| crystal | space group | case | theory | remark | result |
|---|---|---|---|---|---|
| Sn4SSe3 | R-3m, no. 166 | uniaxially strained by -3.6% along [1-100] | HSE06 | - | strain energy 6.864 meV per atom; uniaxial normal stress (compression negative) -2.137 GPa |
| Li2TeSeO6F2 | Cm, no. 8 | - | vdW-DF3-opt2 | - | mean atomic volume 14 Å³ per atom |
| MgNi2Ga | P4/mmm, no. 123 | - | r2SCAN+rVV10 | - | mean atomic volume 13 Å³ per atom |
| CsLaPbF6 | P3, no. 143 | - | r2SCAN | without LO-TO splitting | highest phonon wavenumber at q = 0 (without LO–TO splitting) 388 1/cm |